Simulation summary

Compound; Case; Functional; Remark; Result
clean Si(001)-(2×1) surface; reaction BH3(g) → BH2* + H* (dissociative adsorption) at facing atoms of two dimer rows (bare Si and bare Si), A = 2.36 nm² per surface cell; r2SCAN+rVV10; -; "zero-point energy correction to the activation energy from the adsorbed state -0.07 eV; zero-point vibrational energy (ZPVE) correction to the TS energy, relative to the separated reactants -0.01 eV; ZPE(adsorbed state before reaction) − ZPE(separated reactants) 0.06 eV"
SiO2 (amorphous, Si-CH3 coverage 4.1 nm⁻²); etch step (*O)3Si(CH3) + HF(g) + HF(g) → (*O)2SiF(CH3) + *OH + HF(g) (HF breaking the Si-O back bond, with a second HF as the proton's relay), Si site with initial Si-O bond lengths of 1.62, 1.64 and 1.67 Å and Si-C of 1.85 Å, cleavage of the 1.62 Å bond, 1.45 nm² surface cell; r2SCAN+rVV10; "one patch of a glass that a learned potential made; one site of one small amorphous model"; "ZPE correction to the activation energy from the adsorbed state -0.06 eV; zero-point vibrational energy (ZPVE) contribution to the transition state energy relative to isolated reactants 0.10 eV; zero-point energy correction to the co-adsorption energy of the two reactant molecules 0.15 eV"
otherwise clean Si(001)-2×1, with its top layer of Ge; "reaction AsH* → As* + H* (decomposition of an adsorbed fragment; the group's H moves to a surface Ge atom that is two bonds from its site) bridging the two atoms of one dimer (Ge and Ge), in-plane supercell area of 2.36 nm²"; r2SCAN+rVV10; -; "zero-point correction to the activation barrier -0.07 eV; zero-point correction to the reaction energy 0.00 eV"